Simulation summary

Crystal  System  Functional  Remark  Initial-state chemical shift of the O 1s binding energy from its mean in the defect-free film [eV]  Initial-state ΔBE(O 1s) vs. the same atom without the defect [eV]
indium zinc oxide (amorphous, 1 In per 2 Zn)  O atom (bonded to 4 Zn; 3.22 Å from the defect) at interstitial H (charge -1; as H on metal; nearest metals Zn at 1.7 Å, Zn at 1.7 Å, Zn at 2.6 Å, Zn at 2.7 Å and Zn at 2.9 Å)  DFT-r2SCAN  not checked against measurements; a learned potential made the glass; usually not the lowest form at this charge; includes a lasting rearrangement of the glass; without the cell's charged background, about 0.2 eV higher per unit of positive charge; with the core hole its sign may differ  0.09  0.11
indium zinc oxide (amorphous, 1 In per 3 Zn)  O atom (bonded to 1 In and 3 Zn; 3.10 Å from the defect) at an O vacancy (charge 0; the missing O was bonded to 1 In and 3 Zn; nearest metals In at 1.7 Å, Zn at 1.8 Å, Zn at 2.1 Å, Zn at 2.5 Å and In at 3.3 Å)  DFT-r2SCAN  not checked against measurements; a learned potential made the glass; it may ionize in a larger cell; with the core hole its sign may differ  0.01  -0.41
indium gallium oxide (amorphous, 1 In per 2 Ga)  O atom (bonded to 1 In and 2 Ga; 3.48 Å from the defect) at an O vacancy (charge +2; the missing O was bonded to 2 In and 1 Ga; nearest metals In at 1.6 Å, Ga at 2.6 Å, In at 2.6 Å, Ga at 3.1 Å and Ga at 3.6 Å)  DFT-r2SCAN  not checked against measurements; a learned potential made the glass; includes a lasting rearrangement of the glass; without the cell's charged background, about 0.2 eV higher per unit of positive charge; with the core hole its sign may differ  -0.07  -0.29
underdense amorphous InGaZnO4 of density 4.75 g/cm³  O atom (bonded to 1 In, 1 Ga and 1 Zn; 3.04 Å from the defect) at an O vacancy holding one H (charge -1; as H on metal; the missing O was bonded to 2 In, 1 Ga and 1 Zn; nearest metals In at 1.7 Å, Ga at 2.0 Å, In at 2.4 Å, Zn at 2.7 Å and Zn at 3.4 Å)  DFT-r2SCAN  not checked against measurements; a learned potential made the glass; it may ionize in a larger cell; metals trap two of the electrons, and in HSE06 such forms are almost never as stable as charge +1; without the cell's charged background, about 0.2 eV higher per unit of positive charge; with the core hole its sign may differ  0.12  -0.09